DFT results

Formula  Case  Functional  Remark  Isotropic ¹⁷O hyperfine coupling a [MHz]  Axial ¹⁷O hyperfine coupling b (A∥ = a + 2b) [MHz]  Net spin on the atom (in its Voronoi cell) [electrons]  Net s spin on the atom (in its PAW sphere) [electrons]  Net p spin on the atom (in its PAW sphere) [electrons]
m-HfO2  N–Sc complex (N_O–Sc_Hf), charge -1, spin 1/2, on the O site with 4 Hf at a mean 2.20 Å, about C1 symmetry, nucleus: O with 4 Hf at 2.12 to 2.29 Å, 2.61 Å from the atom with the most spin  DFT-HSE06  this charge is never the stable one  -10.7  -4.27  0.024  0.001  0.020